CsCaBr2Cl in Cmmm, #65 | optB88-vdW (remark: doubtful: it includes the strain energy of another functional's geometry) | alloy formation enthalpy from the P4/mbm parent compounds CsCaCl3 and CsCaBr3: 1.231 meV per atom
Cs2Ca2Br5Cl in Amm2, #38 | PBEsol+D3(BJ) | alloy formation enthalpy from the P4/mbm parent compounds CsCaCl3 and CsCaBr3: -2.805 meV per atom